DFT (PBE) predicts that the (100) surface of TiGeSb [P4/nmm] (3.7 Å film) has a near-Fermi-level density of states (DOS, window half-width ≈ 0.2 eV) of 0.860 states/eV per atom.
PBEsol+D3(BJ) gives monoclinic SnGe2N4 [P2_1/m] (remark: doubtful: it includes the strain energy of another functional's geometry) a formation energy from the elements of -0.06 eV per atom.
DFT (PBE) predicts that a manganese atom occupying an iron lattice site (Mn_{Fe}) (site 1 of 4) in tetragonal Ni3Co4Fe7 [P4/mmm] (14.3% Mn-doped) has a near-Fermi-level density of states (DOS, window half-width ≈ 0.4 eV) of 0.942 states/eV per atom, an electron spin polarization in an energy window around EF of -56.99 %, a net magnetic moment of the simulation cell (spin only) of 29.25 μ_B and a max. atomic spin moment ms of 3.228 μ_B.
DFT (PBE) predicts that trigonal AlGa2As3 [P3m1] has an average volume per atom of 23.8 Å^3/atom.
DFT (PBEsol) predicts that a zinc atom occupying an aluminum lattice site (Zn_{Al}) (next to 3 As and 1 Sb) in rhombohedral Al2AsSb [R3m] (site fraction 1/16) has a unit-cell edge length a of 4.160 Å, a unit cell dimension c of 41.30 Å, a mean distance between the dopant and its 4 nearest neighbours of 2.516 Å and a relative change in volume per atom of -0.548 %.
PET-OMat-S (machine-learned potential) gives Ag substituting for Zn (site 3 of 4) in ZnS [R3m] (1 in 16) a substitution energy E_sub of 2.01 eV.
PBE+D3(BJ) predicts that rhombohedral InAgGe2O6 [R-3] (remark: doubtful: it includes the strain energy of another functional's geometry) has a formation energy from the elements of -1.30 eV per atom.
PBE+D3(BJ) gives neutral antimony on the iodine site (Sb_{I}) (site 2 of 2) in orthorhombic Sb2SSeI2 [Pmn2_1] (24 atoms/cell) a mean outward relaxation of the nearest neighbours around the defect of -0.094 Å and a displacement d_max of the most displaced host atom of 0.500 Å.
DFT (PBEsol) predicts that the (110) tetragonal Al2CoRu surface [P4/mmm] (slab thickness = 4.1 Å) has an electron work function of 4.80 eV.
r2SCAN meta-GGA gives NaNbO3 [C2/c] an average ε∞ of 3.629 and a directionally averaged long-wavelength refractive index of 1.905.
rVV10 predicts that neutral fluorine at an interstitial site (F_{i}) in graphite (C) [P6_3/mmc] (supercell size: 36 atoms, reference: pure elements) has an energy of formation of 0.48 eV.
MEAM (force field) predicts that the (001) orthorhombic Al6Co surface [Immm] (slab thickness = 9.8 Å) has a surface energy γ of 0.95 J m⁻².